crystal & space group & functional & ρ(300 K) [μΩ·cm] \\
\hline
AgAl$_{5}$ & #164 & DFT (PBEsol) & 6.5 \\
Ba$_{2}$In$_{3}$Sn & #8 & r2SCAN meta-GGA & 120.4 \\